We ran HSE06 hybrid DFT on an O vacancy close to the o-Hf0.5Zr0.5O2(100)/a-Al2O3 heterointerface (0.8 Å into the orthorhombic Hf0.5Zr0.5O2 from interface 1, at a site bonded to 1 Al + 1 Hf + 1 Zr) (remark: one site in one model; this method missed its lab check; includes rebonding) and found that its Franck–Condon level for the +2 → +1 charge change, measured up from the VBM of orthorhombic Hf0.5Zr0.5O2 is 5.66 eV, its E_relax after vertical transition (+2 → +1) is 1.17 eV, its Franck–Condon level for the +1 → +2 charge change, measured up from the VBM of orthorhombic Hf0.5Zr0.5O2 is 2.97 eV, its E_relax after vertical transition (+1 → +2) is 1.52 eV and its ΔQ (+2/+1) is 4.3 amu^½ Å.